Computed values

Be₄ZrN₄ in C2/c was studied in a search for surface states (r²SCAN), where its theoretical band gap of the surface at the semilocal level equals 2.86 eV. Within a search for surface states (r²SCAN), ordered Cd₀.₁₂₅Zn₀.₈₇₅Se in F4̄3m is found to have a theoretical band gap of the surface at the semilocal level of 1.67 eV. Within a search for surface states (r²SCAN), CaGaB3O7 in Cmme (remark: may differ on a face or cut of like energy) is found to have a theoretical band gap of the surface at the semilocal level of 4.57 eV. Ho₂OCl₃ in C2/m was studied in a search for surface states (r²SCAN+rVV10) (remark: 4f levels left out), where its theoretical band gap of the surface at the semilocal level equals 1.42 eV. SrCa₂Pb₄S₇ in C2/m was studied in a search for surface states (r²SCAN+rVV10) (remark: may differ on a face or cut of like energy), where its theoretical band gap of the surface at the semilocal level equals 2.05 eV. Within a search for surface states (r²SCAN+rVV10), Ag₂HgSnTe₂S₂ in C2 is found to have a theoretical band gap of the surface at the semilocal level of 0.22 eV. Within a search for surface states (r²SCAN), low clinoenstatite magnesium metasilicate (remark: may differ on a face or cut of like energy) is found to have a theoretical band gap of the surface at the semilocal level of 4.87 eV. Mg₃PN in Pnma was studied in a search for surface states (r²SCAN) (remark: may differ on a face or cut of like energy), where its theoretical band gap of the surface at the semilocal level equals 1.63 eV. chalcopyrite Ga₀.₅Al₀.₅N was studied in a search for surface states (r²SCAN) (remark: may differ on a face or cut of like energy), where its theoretical band gap of the surface at the semilocal level equals 2.75 eV. Within a search for surface states (r²SCAN), SrAl4O7 in C2/c (remark: may differ on a face or cut of like energy) is found to have a theoretical band gap of the surface at the semilocal level of 3.82 eV. chalcopyrite Ga₀.₅Al₀.₅As was studied in a search for surface states (r²SCAN) (remark: may differ on a face or cut of like energy), where its theoretical band gap of the surface at the semilocal level equals 1.28 eV. Within a search for surface states (r²SCAN+rVV10), AgZnAlTe₃ in C222₁ (remark: may differ on a face or cut of like energy) is found to have a theoretical band gap of the surface at the semilocal level of 1.56 eV. ordered Ga₀.₅Al₀.₅P in Pna2₁ was studied in a search for surface states (r²SCAN) (remark: may differ on a face or cut of like energy), where its theoretical band gap of the surface at the semilocal level equals 1.81 eV. Within a search for surface states (r²SCAN), InAlO₃ in C2/m is found to have a theoretical band gap of the surface at the semilocal level of 3.19 eV. Within a search for surface states (r²SCAN+rVV10), BaIn₂Te₄ in Cccm (remark: may differ on a face or cut of like energy) is found to have a theoretical band gap of the surface at the semilocal level of 1.43 eV. Within a search for surface states (r²SCAN+rVV10), Mg₃SeS₂ in Immm (remark: may differ on a face or cut of like energy) is found to have a theoretical band gap of the surface at the semilocal level of 2.76 eV.